Computed values

We ran transition-state theory on optB88-vdW//r2SCAN+rVV10 on the reaction [C5H7O2]* + AlMe2(OiPr) → Me* + [C5H7O2]AlMe(OiPr)* (AlMe2(OiPr) = isopropoxodimethylaluminium) at a full inhibitor layer of acetylacetone (enol) (bound by Hacac → C5H7O2* + ½ H2; 2.7 per nm²) on bare Cu(111) (1.48 nm² cell, gas at 10 Pa) (remark: not checked against measurements; a product has no bond to the surface, and might desorb; from a constrained structure, not a true saddle; with estimated vibrations) and found that its log10 of the reverse rate constant in s⁻¹ (250 °C) is 2.6. We ran transition-state theory on rev-vdW-DF2//r2SCAN+rVV10 on the reaction Hf(NMe2)4 → C8H23HfN4* + H* (by C-H scission; Hf(NMe2)4 = tetrakis(dimethylamido)hafnium) at a full inhibitor layer of 3-hexyne (bound by hexyne → C6H9* + H*; 2.6 per nm²), less one molecule per cell, on bare TiSi₂(001) in the C54 phase (A = 1.57 nm², P = 10 Pa) (remark: not checked against measurements; from a constrained structure, not a true saddle; the slab has a lower form; with estimated vibrations) and found that its log10 of the reverse rate constant in s⁻¹ (250 °C) is 3.7 and its log10 of the reaction probability per collision (250 °C) is -6.3. When the reaction O-H* + MoO2Cl2 → O-MoO2Cl* + HCl at a full inhibitor layer of butylphosphonic acid (bound by BuPO3H2 → PC4H10O3* + H*; 2.8 per nm²) on model of the native oxide film on cobalt, wurtzite CoO(0001) with bridging OH at a surface density of 5.7 nm⁻² (A = 1.40 nm², P = 10 Pa) is calculated with transition-state theory on rev-vdW-DF2//r2SCAN+rVV10 (remark: not checked against measurements; an unconfirmed saddle; its electronic state is in doubt; other bonds change too; this method nearly closes the oxide's gap; with estimated vibrations), the log10 of the reverse rate constant in s⁻¹ (400 °C) is 8.5. We ran transition-state theory on HSE06-D3(BJ)//r2SCAN+rVV10 on the reaction Hf(OtBu)4 → Hf(OtBu)3* + OtBu* (Hf(OtBu)4 = tetrakis(tert-butoxo)hafnium) on F-terminated amorphous Al₂O₃ (7.2 F nm⁻²) (A = 2.22 nm², P = 10 Pa) (remark: r2SCAN+rVV10 missed its lab check on sticking probabilities; a higher saddle may lie on the way; an unconfirmed saddle; one patch of a glass that a learned potential made; the slab has a lower form; with estimated vibrations) and found that its log10 of the reverse rate constant in s⁻¹ (250 °C) is -2.1 and its log10 of the reaction probability per collision (250 °C) is 0.0. When the reaction RuO4 → RuO3* + O* at a full inhibitor layer of (dimethylamino)dimethyl(octyl)silane (bound by SiMe2(nOct)(NMe2) → SiC12H28N* + ½ H2; 1.1 per nm²) on bare TiN(100) surface (A = 1.78 nm², P = 10 Pa) is calculated with transition-state theory on optB88-vdW//r2SCAN+rVV10 (remark: not checked against measurements; from a constrained structure, not a true saddle; other bonds change too; with estimated vibrations), the log10 of the reverse rate constant in s⁻¹ (250 °C) is 11.3 and the log10 of the reaction probability per collision (250 °C) is 0.0. When the reaction [C4H9S]* + Y(MeCp)3 → MeCp* + [C4H9S]Y(MeCp)2 (Y(MeCp)3 = tris(methylcyclopentadienyl)yttrium) at a full inhibitor layer of butanethiol (bound by BuSH + OH* → C4H9S* + H2O; 3.3 per nm²) on OH-terminated amorphous HfO₂ (6.7 OH nm⁻²) (A = 1.19 nm², P = 10 Pa) is calculated with transition-state theory on rev-vdW-DF2//r2SCAN+rVV10 (remark: not checked against measurements; from a constrained structure, not a true saddle; in the adsorbed product the ligand only bridges to the surface; one patch of a glass that a learned potential made; with estimated vibrations), the log10 of the reverse rate constant in s⁻¹ (250 °C) is 5.8. We ran transition-state theory on r2SCAN+rVV10 on the reaction Ru(EtCp)* + H2 → RuH(EtCp)* + H* (with that H on an atom that held the fragment) on amorphous WO3 with 4.1 OH per nm² (a model of tungsten's native oxide), carrying the product of O-H* + Ru(EtCp)(NC4H4) → O-Ru(EtCp)* + pyrrole (A = 1.46 nm², P = 10 Pa) (remark: not checked against measurements; one patch of a glass that a learned potential made; the reference surface relaxed to a lower form) and found that its log10 of the reverse rate constant in s⁻¹ (250 °C) is 8.6. When the reaction MoOCl4 → MoOCl4 (which only trades Cl with the surface, and is left with no bond to it) on Si(100) (2×1) reconstructed surface with every dimer atom capped by one Cl (A = 1.18 nm², P = 10 Pa) is calculated with transition-state theory on HSE06-D3(BJ)//r2SCAN+rVV10 (remark: r2SCAN+rVV10 missed its lab check on sticking probabilities; a product has no bond to the surface, and might desorb; the saddle covers only part of the step), the log10 of the reverse rate constant in s⁻¹ (250 °C) is 2.8. We ran transition-state theory on r2SCAN+rVV10 on the reaction C4H11OSi* + H2 → SiMe3(OMe) + H* at a full inhibitor layer of methoxytrimethylsilane (bound by SiMe3(OMe) → SiC4H11O* + ½ H2; 2.5 per nm²) on bare Ru(0001) (1.57 nm² cell, gas at 10 Pa) (remark: this method missed its lab check on layers' densities and losses; a barrierless path may exist; a higher saddle may lie on the way; some of the layer's molecules broke further as it was packed) and found that its log10 of the reverse rate constant in s⁻¹ (250 °C) is 6.0 and its log10 of the reaction probability per collision (250 °C) is -3.2. When the reaction C3H9Si* → CH3* + C2H6Si* at a full inhibitor layer of chlorotrimethylsilane (bound by SiMe3Cl → SiC3H9* + Cl*; 2.0 per nm²) on clean (110) surface of tungsten (in-plane cell area 1.48 nm²) is calculated with transition-state theory on rev-vdW-DF2//r2SCAN+rVV10 (remark: r2SCAN+rVV10 missed its lab check on layers' densities and losses; the products may lie far above their lowest places; with estimated vibrations), the log10 of the reverse rate constant in s⁻¹ (250 °C) is 11.1. We ran transition-state theory on r2SCAN+rVV10 on the reaction O-H* + MoF6 → O-MoF5* + HF (with that O pulled off the surface in the product's settled form) on hydroxylated wurtzite ZnO(0001), with 5.6 bridging OH per nm² (1.08 nm² cell, gas at 10 Pa) (remark: this method missed its lab check on sticking probabilities; the polar slab has an unscreened field; the saddle may be that of another motion) and found that its log10 of the reverse rate constant in s⁻¹ (250 °C) is 10.5 and its log10 of the reaction probability per collision (250 °C) is 0.0. We ran transition-state theory on r2SCAN+rVV10 on the reaction HfCl4 → HfCl3* + Cl* at a full inhibitor layer of pyridine (bound by pyridine → C5H4N* + ½ H2; 5.2 per nm²) on clean c-TaN(100), distorted (A = 1.54 nm², P = 10 Pa) (remark: not checked against measurements; from a constrained structure, not a true saddle; the ideal slab's distortion is peculiar to this cell; the reference layer relaxed to a lower form; the top may be a constrained point on the way into the layer; with estimated vibrations) and found that its log10 of the reverse rate constant in s⁻¹ (250 °C) is 8.0. When the reaction MoO2Cl2 → MoO2Cl* + Cl* at a full inhibitor layer of butanethiol (bound by BuSH → C4H9S* + ½ H2; 7.0 per nm²) on bare Rh(111) (0.99 nm² cell, gas at 10 Pa) is calculated with transition-state theory on optB88-vdW//r2SCAN+rVV10 (remark: not checked against measurements; a product has no bond to the surface, and might desorb; an inhibitor lifts off the surface, over an unknown barrier; an unconfirmed saddle; includes a rearrangement of the surface; its electronic state is in doubt; r2SCAN+rVV10's magnetism here may be an artefact; the inhibitors move aside, over an unknown barrier; with estimated vibrations), the log10 of the reverse rate constant in s⁻¹ (400 °C) is 5.0. We ran transition-state theory on rev-vdW-DF2//r2SCAN+rVV10 on the reaction O-H* + Hf(NMe2)4 → O-Hf(NMe2)3* + HNMe2 (Hf(NMe2)4 = tetrakis(dimethylamido)hafnium) at a full inhibitor layer of pyridine (bound by pyridine → pyridine*; 1.9 per nm²), less one molecule per cell, on native-oxide model for ruthenium consisting of a disordered RuO₂ layer on Ru(0001) with 3.8 OH per square nanometre (A = 1.57 nm², P = 10 Pa) (remark: not checked against measurements; from a constrained structure, not a true saddle; its electronic state is in doubt; one patch of a glass that a learned potential made; with estimated vibrations) and found that its log10 of the reverse rate constant in s⁻¹ (250 °C) is 11.1 and its log10 of the reaction probability per collision (250 °C) is 0.0. We ran transition-state theory on optB88-vdW//r2SCAN+rVV10 on the reaction Hf(NMe2)4 → C8H23HfN4* + H* (by C-H scission; Hf(NMe2)4 = tetrakis(dimethylamido)hafnium) at a full inhibitor layer of butanal (bound by butanal → C4H7O* + ½ H2; 5.4 per nm²) on clean (111) surface of platinum (A = 1.67 nm², P = 10 Pa) (remark: not checked against measurements; a product has no bond to the surface, and might desorb; an unconfirmed saddle; the inhibitors move aside, over an unknown barrier; the reference layer relaxed to a lower form; with estimated vibrations) and found that its log10 of the reverse rate constant in s⁻¹ (250 °C) is 7.3. When the reaction [C2H4S2]H* + Ru(EtCp)2 → [C2H4S2]Ru(EtCp)* + EtCpH (Ru(EtCp)2 = bis(ethylcyclopentadienyl)ruthenium) at a full inhibitor layer of 1,2-ethanedithiol (bound by ethanedithiol + NH2* → C2H5S2* + NH3; 3.4 per nm²) on non-crystalline Si₃N₄ with 4.3 surface NH₂ and 4.3 surface NH per square nanometer (A = 1.16 nm², P = 10 Pa) is calculated with transition-state theory on ωB97M-V//r2SCAN+rVV10 (remark: not checked against measurements; its edge-sharing tetrahedra may be unusually reactive; one patch of a glass that a learned potential made; the reference layer relaxed to a lower form; the slab has a lower form; with estimated vibrations), the log10 of the reverse rate constant in s⁻¹ (250 °C) is 2.4 and the log10 of the reaction probability per collision (250 °C) is -17.3. When the reaction O-H* + Cu(dmap)2 → O-Cu(dmap)* + Hdmap (Cu(dmap)2 = bis(1-dimethylamino-2-propoxo)copper) at a full inhibitor layer of (dimethylamino)trimethylsilane (bound by SiMe3(NMe2) + H* → SiC3H9* + C2H7N; 2.8 per nm²) on amorphous SiO2 with 4.1 OH per nm² (1.45 nm² cell, gas at 10 Pa) is calculated with transition-state theory on rev-vdW-DF2//r2SCAN+rVV10 (remark: not checked against measurements; one patch of a glass that a learned potential made; the slab has a lower form; with estimated vibrations), the log10 of the reverse rate constant in s⁻¹ (250 °C) is 8.9 and the log10 of the reaction probability per collision (250 °C) is -23.7. We ran transition-state theory on optB88-vdW//r2SCAN+rVV10 on the reaction C2H5O* → C2H5* + O* at a full inhibitor layer of ethanol (bound by EtOH → C2H5O* + ½ H2; 5.9 per nm²) on bare Mo(110) (1.54 nm² cell) (remark: r2SCAN+rVV10 missed its lab check on layers' densities and losses; the products may lie far above their lowest places; the reference surface relaxed to a lower form; the top and products are at different molecules of the layer; with estimated vibrations) and found that its log10 of the reverse rate constant in s⁻¹ (250 °C) is -0.6.